DFT results

compound; symmetry; system; theory; remark; result
3C-carborundum; F-43m, No. 216; Ag atom occupying a Si lattice site (Ag_Si); r²SCAN; the spin is unsure; "unpaired-electron count n_unp at a net charge of 0 3; unpaired-electron count n_unp at a net charge of -1 2; on-site magnetic moment of Ag in the 0 charge state, integrated over the PAW sphere 0.44 Bohr magnetons; on-site magnetic moment of Ag in the -1 charge state, integrated over the PAW sphere 0.33 Bohr magnetons"
the reaction CH3C(CH3)CH3* → CH3C(CH2)CH3* + H* on Ru(10-11); -; -; rev-vdW-DF2; not checked against measurements; reaction energy with each species adsorbed separately -0.87 eV
Y4PtGa12; Im-3m; r2SCAN structure; LAK + Boltzmann transport with a constant mean free path; the same calculation in r2SCAN missed its lab check; "apparent Hall density at T = 295 K based on the magnitude of the average RH 1.98 ×10²² cm⁻³; Hall mobility per nanometre of carrier mean free path (T = 295 K) 1.13 cm² V⁻¹ s⁻¹"
gas-phase reaction Al(N(CH3)2)Cl2 → AlCl2 + N(CH3)2; -; -; optB88-vdW//PBE0-D3(BJ); not checked against measurements; reaction enthalpy at 298 K 361.8 kJ/mol
amorphous In-Ga-Zn oxide (In:Ga:Zn = 3:1:2); -; O atom (bonded to 3 In and 1 Ga at 1.87 to 2.49 Å), defect-free, quenched sample 4; r2SCAN with semicore states; "such values missed their lab check; a learned potential made the glass"; oxygen-17 quadrupolar coupling C_Q -3.25 MHz
cubic elemental silicon; Fd-3m, No. 227; interstitial O at the Lomer edge dislocation, Burgers vector 1/2⟨110⟩, line along ⟨110⟩, glide plane (001), core structure: 5/7 ring, one defect per 15.4 Å of line; HSE06 on r2SCAN geometries; "the same calculation in r2SCAN missed its lab check; the crystal between the cell's cores is strongly sheared"; binding energy to the dislocation in charge state 0 (positive = attractive) 1.53 eV
Ca–Nb pair (neutral atoms, isolated); -; CM-frame energies, classical scattering off the repulsive wall of the lowest electronic state found; scalar-relativistic PBE0; not checked against measurements; "momentum-transport cross section for collisions at 100 eV 4.06 Å²; momentum-transport cross section for collisions at 300 eV 2.47 Å²; momentum-transport cross section for collisions at 1000 eV 1.29 Å²; momentum-transport cross section for collisions at 3000 eV 0.629 Å²"
dissociation of adsorbed NH2NH into adsorbed NHNH and H on Ni(111); -; -; harmonic transition-state theory on rev-vdW-DF2; this method missed its lab check on barriers; "decadic logarithm of the forward rate coefficient in s⁻¹ at 200 °C 2.7; decadic logarithm of the forward rate coefficient in s⁻¹ at 300 °C 4.6; decadic logarithm of the forward rate coefficient in s⁻¹ at 400 °C 6.0; common logarithm of the rate constant of the back reaction in s⁻¹ per site, at 300 °C and unit coverages 4.2"
hexagonal AlZr5Sb3; P6_3/mcm, No. 193; r2SCAN-optimized geometry; HSE06; -; "specific Sharvin conductance, (0001) plane 0.234 ×10¹⁵ S/m²; specific Sharvin conductance, (10-10) plane 0.220 ×10¹⁵ S/m²; specific Sharvin conductance, (11-20) plane 0.218 ×10¹⁵ S/m²; specific Sharvin conductance, (10-11) plane 0.235 ×10¹⁵ S/m²"
FSG dielectric (SiOF) with [F] = 7 at.% (Si36F8O68); -; one N2 molecule, energetically preferred site in one glass model, centered 3.06 Å from the nearest atom of the unperturbed network, closest approach N–F at 3.04 Å, guest at rest; r2SCAN+rVV10; the glass is a bond-switching model; "highest harmonic frequency of the guest (host atoms fixed) 2500 cm⁻¹; ω_harm of the guest (2nd highest mode, fixed host) 110 cm⁻¹; harmonic vibrational frequency of the guest's 3rd highest mode with the glass atoms frozen 90 cm⁻¹; rigid-host harmonic frequency ω of guest mode 4 (in descending order of frequency) 80 cm⁻¹; rigid-host harmonic frequency ω of guest mode 5 (in descending order of frequency) 60 cm⁻¹; rigid-host harmonic frequency ω of guest mode 6 (in descending order of frequency) 40 cm⁻¹"
hexagonal ZnBaGe; P6_3/mmc, No. 194; r2SCAN-optimized geometry; r2SCAN + Boltzmann transport with a constant mean free path; "this method missed its lab check; the mean Hall coefficient's sign depends on the scattering that is assumed; the bands' parts of the mean Hall coefficient nearly cancel, so unequal scattering could change even its sign; so anisotropic that a polycrystal's value can lie far from the mean"; "ordinary RH at 295 K (H ∥ a, low-field limit, negative if electron-like) -29.5 ×10⁻¹⁰ m³/C; ordinary weak-field Hall coefficient at 295 K with the field along the c axis (negative for electron-like carriers) 12.4 ×10⁻¹⁰ m³/C; 295 K ordinary Hall coeff. (low field, avg. over directions, − for electrons, + for holes) -15.5 ×10⁻¹⁰ m³/C"
Zr in place of Nb at the 180° domain wall on (11-20) in R3c LiNbO3; -; the Y wall, charge -1, defect at (0, 0, 0) of the non-polar parent's rhombohedral cell, one defect per 82 Å² of wall; HSE06 on r2SCAN+rVV10 geometries; "not checked against measurements; uncorrected for its images' field, which can attract the wall"; "domain-wall binding energy of the defect (positive = bound) 0.080 eV; energy difference between the two domains (absolute value) 0.002 eV"
one S atom on unsupported defective graphene (single C vacancy); -; -; transition-state theory on r2SCAN+rVV10; "not checked against measurements; only between two bound sites, not for getting free; rough, by a factor of ten or more; no tunnelling"; "log₁₀(k/s⁻¹) for through-sheet barrier crossing from the landing site at 25 °C -27.6; log10 of the prefactor for crossing the barrier through the sheet in s⁻¹ (from where it lands, 25 °C) 12.7; log₁₀(k/s⁻¹) for through-sheet barrier crossing from the landing site at 400 °C -5.1; log10 of the prefactor for crossing the barrier through the sheet in s⁻¹ (from where it lands, 400 °C) 12.8"
gas-phase reaction cyclo[CH(SiCl3)CHCHCHCH] → cyclo[C(SiCl2)CHCHCHCH] + HCl; -; -; CCSD(T)//PBE0-D3(BJ); not checked against measurements; reaction enthalpy at 298 K 294.9 kJ/mol
an isolated pair of neutral Fe and Ge atoms; -; lowest electronic state found, head-on collision, by centre-of-mass energy; scalar-relativistic r2SCAN; not checked against measurements; "apsis of the collision at 1000 eV 0.541 Å; apsis of the collision at 3000 eV 0.3837 Å"
amorphous SiO2 with 4.1 OH/nm²; -; "reaction O-H* + MoCl5 → O-MoCl4* + HCl at a full inhibitor layer of trimethoxy(phenyl)silane (bound by SiPh(OMe)3 + H* → SiC8H11O2* + CH4O; 2.1 per nm²), less one molecule per cell,, lateral cell area 1.45 nm², under 10 Pa of gas"; transition-state theory on r2SCAN+rVV10; "not checked against measurements; one patch of a glass that a learned potential made; the reference layer relaxed to a lower form; the slab has a lower form; with estimated vibrations"; "Arrhenius activation energy for reaction from the adsorbed state (400 °C) 1.23 eV; log10(A / s⁻¹) for the reaction from the adsorbed state at 400 °C 13.2; log10 k_fwd (k_fwd in s⁻¹, adsorbed reactant) at 400 °C 4.0; log10 of the reverse rate constant in s⁻¹ at 400 °C 5.5; activation energy from the local Arrhenius slope for gaseous product desorption at 400 °C 0.23 eV; log10 of the pre-exponential factor for product desorption in s⁻¹ at 400 °C 14.3"